DFT results

[PBE] ordered Sc0.25Ga0.25Al0.5N (Cm, no. 8), -3% uniaxial strain parallel to [010]: computed E_g = 2.83 eV
[PBEsol] ScNb3 (P2/m, no. 10) (remark: doubtful): avg. Fermi velocity v_F = 3.098 10⁵ m/s
[optB88-vdW] Al4HfZrC5 (R3m, no. 160): electronic density of states near the Fermi level (within about 0.4 eV) = 0.159 states/eV per atom
[r²SCAN] ScGaO3 (Pnma, no. 62): average electron effective mass = 0.59 m_e
[PW91] CdAs2 (I4122), +1% biaxial strain in the (001) plane: frequency of the lowest Γ-point optical mode (negative values denote imaginary frequencies) = 48.09 cm⁻¹
[PBE] CoAg2Cu (P-6m2, no. 187): cell parameter a = 2.758 Å, lattice constant c = 8.994 Å, ρ_calc = 9.476 g/cm3, mean NN distance = 2.755 Å, minimum first-shell distance around Co = 2.756 Å, first-shell Co bond distance (max.) = 2.758 Å
[PW91] Ca2FeO3Cl, two-dimensional structure, both in-plane lattice constants changed by -2%: electronic density of states near the Fermi level (within about 0.2 eV) = 0.376 states/eV per atom, degree of spin polarisation around E_F = -74.91 %, largest local magnetic moment (spin contribution) = 3.457 μ_B
[rSCAN] L10 FeNi (P4/mmm), +2% biaxial strain in the (001) plane, other dimensions held: net magnetic moment μ = 1.77 μ_B/atom [measured: unstrained Fe0.5Ni0.5 (alloy, Fm-3m): saturation moment per atom = 1.56 μB (single crystal, 300 K, disordered, volume magnetization)]
[r2SCAN+rVV10] LaTiO2Te (P4/mmm, no. 123): electronic density of states near the Fermi level (within about 0.2 eV) = 0.424 states/eV per atom
[HSE06] AlPb2TaO6 (Amm2), on the lattice of ScPb2TaO6: computed E_g = 3.84 eV
[SevenNet-l3i5+D3(BJ) (machine-learned potential)] ordered In0.25Al0.75As (Cm, no. 8), +2% strain along the [001] axis, no transverse cell relaxation: E_strain = 3.237 meV atom⁻¹, tension-positive uniaxial stress = 2.116 GPa
[PBE+U] Eu2ErTaO6 (Fm-3m, no. 225): heat of formation = -3.54 eV/atom
[PBEsol+D3] H12CuSnN2O6 (P-1, no. 2), (100) in-plane biaxial strain of +1.5%: average electron effective mass = 3.36 m_e
[rSCAN] Ga5AlAs6 (P3m1, no. 156): heat of formation = -0.49 eV/atom
[r²SCAN] Ga2BP3 (Imm2, no. 44): average volume per atom = 17.1 Å3/atom
[r²SCAN] TiSn3S8, two-dimensional structure: ionization potential (IP) = 6.81 eV